When a (10-10) slab of Mg2IrAl3 (space group P63/mmc, hexagonal) (4.5 Å film) is calculated with DFT (PBEsol), the D(E) averaged from about 0.2 eV below to about 0.2 eV above EF is 0.587 states/eV per atom.

We ran vdW-DF2 on Cr4Ni (space group Fmmm, orthorhombic) and found that its D(E) averaged from about 0.2 eV below to about 0.2 eV above EF is 0.920 states/eV per atom.

When a (010) slab of Hf3Rh2PdGaAl2 (space group Amm2, orthorhombic) (6.2 Å film) is calculated with r2SCAN+D3(BJ)-ATM+SOC, the D(E) averaged from about 0.2 eV below to about 0.2 eV above EF is 0.983 states/eV per atom.

We ran HSE06 hybrid DFT on a slab model of the (0001) surface of Ir2In3 (about 11 Å thick, with Zn for the outermost In) and found that its D(E) averaged from about 0.2 eV below to about 0.2 eV above EF is 0.310 states/eV per atom.

When a (100) slab of VPd7 (space group I4/mmm, tetragonal) (5.8 Å film) is calculated with r2SCAN+rVV10, the D(E) averaged from about 0.2 eV below to about 0.2 eV above EF is 1.008 states/eV per atom, the spin polarisation in the vicinity of the Fermi level is 31.87 % and the largest local magnetic moment (spin contribution) is 1.941 μB.

We ran HSE06 hybrid DFT on a (0001) slab of Co3Ga4 (space group R-3m, rhombohedral) (19.2 Å film) and found that its D(E) averaged from about 0.2 eV below to about 0.2 eV above EF is 0.451 states/eV per atom.

When a (10-11) slab of In2Au2Sn (space group P-3m1, trigonal) (10.1 Å film) is calculated with r2SCAN+SOC, the D(E) averaged from about 0.2 eV below to about 0.2 eV above EF is 0.403 states/eV per atom.

When a (10-10) slab of Zr2VC (space group P63/mmc, hexagonal) (11.1 Å film) is calculated with r2SCAN meta-GGA (remark: doubtful), the D(E) averaged from about 0.2 eV below to about 0.2 eV above EF is 0.566 states/eV per atom and the spin polarisation in the vicinity of the Fermi level is -4.35 %.

We ran vdW-DF-cx on a (0001) slab of Pt2AuAg3 (space group P-3m1, trigonal) (21.2 Å film) (remark: doubtful) and found that its D(E) averaged from about 0.2 eV below to about 0.2 eV above EF is 0.341 states/eV per atom.

When the (010) surface of TiW2NbO8 (space group Cmm2) (10.3 Å film) is calculated with r2SCAN meta-GGA, the D(E) averaged from about 0.2 eV below to about 0.2 eV above EF is 0.408 states/eV per atom.

When a (111) slab of Pd6BBi2 (space group Fm-3m, cubic) (9.6 Å film) is calculated with DFT (PBEsol) (remark: doubtful), the D(E) averaged from about 0.2 eV below to about 0.2 eV above EF is 0.543 states/eV per atom.

We ran r2SCAN meta-GGA on a slab model of the (001) surface of Sr3AgIn (about 11 Å thick ({110} on the underlying tetragonal axes), with Tl for the outermost In) (remark: doubtful) and found that its D(E) averaged from about 0.2 eV below to about 0.2 eV above EF is 0.913 states/eV per atom.